{"formula": "Bi2Ge2PoTe4", "sg": "No. 156", "xc": "r²SCAN+D4", "energy of formation [eV/atom]": -0.1}
{"formula": "ScVF6", "sg": "No. 225", "xc": "r²SCAN+U", "energy of formation [eV/atom]": -3.7}
{"formula": "LuPtIn", "sg": "No. 189", "xc": "DFT (r2SCAN)", "energy of formation [eV/atom]": -1.1}
{"formula": "YHg", "sg": "No. 221", "case": "no spin", "xc": "DFT (r2SCAN)", "energy of formation [eV/atom]": -0.6}
{"formula": "Tl4PbTe3", "sg": "No. 140", "xc": "r²SCAN+rVV10", "energy of formation [eV/atom]": -0.4}
{"formula": "PdGeSe", "sg": "No. 29", "xc": "r²SCAN+rVV10", "energy of formation [eV/atom]": -0.5}
{"formula": "sp-beryllium phosphorus nitride", "xc": "DFT (r2SCAN)", "energy of formation [eV/atom]": -0.6}
{"formula": "TlCuTe", "sg": "No. 129", "xc": "DFT (r2SCAN)", "energy of formation [eV/atom]": -0.2}